Within PET-OMat-S (machine-learned potential), a neutral C monovacancy ($\mathrm{V_{C}}$) (next to 3 Mo and 3 Ta) in C$_2$Mo$_2$NbTa in P3m1 (24 atoms per supercell, pure elements as reference) is found to have a formation energy of 2.07 eV.

A neutral Te vacancy (site 1 of 2) in Hf3SSe3Te2 in P3m1 (36-atom cell, from the pure elements) was studied in rVV10, where its formation energy equals 2.91 eV.

Within PBEsol, a neutral Cu vacancy in Ni8CuSn2Sb in Cm (48-atom cell, from the pure elements) is found to have a formation energy of 0.39 eV.

A neutral Pd monovacancy ($\mathrm{V_{Pd}}$) (next to 4 La and 8 Pd) in LaPd$_6$Zr in P4/mmm (32 atoms per supercell, pure elements as reference) was studied in PBEsol, where its formation energy equals 1.37 eV.

Neutral Fe on the Mg site ($\mathrm{Fe_{Mg}}$) in FeMg$_2$O$_4$ in Fddd (28 atoms per supercell, pure elements as reference) was studied in PBEsol (remark: doubtful: it relaxed to a cell whose proportions differ from the given one's by over 8%), where its formation energy equals 1.49 eV.

A neutral Ge monovacancy ($\mathrm{V_{Ge}}$) (7-fold site) in GaGe$_2$Na$_5$ in P2$_1$/m (32 atoms per supercell, pure elements as reference) was studied in PBEsol (remark: doubtful: a label or description may not fit the structure that was computed), where its formation energy equals 1.24 eV.

Within HSE06, neutral Ti on the Nb site ($\mathrm{Ti_{Nb}}$) in Al$_2$C$_3$Nb$_2$Ti$_3$ in R$\bar{3}$m (40 atoms per supercell, pure elements as reference) (remark: doubtful: it includes the strain energy of another functional's geometry) is found to have a formation energy of -0.29 eV.

A neutral Cu monovacancy ($\mathrm{V_{Cu}}$) (10-fold site) in CaCuO$_2$ in Cmmm (32 atoms per supercell, pure elements as reference) was studied in PBEsol, where its formation energy equals -0.38 eV.